Computed values

C₂H₃P in #36; HSE06+D3 (remark: doubtful: two programs disagree under rVV10); unit cell dimension a: 6.539 Å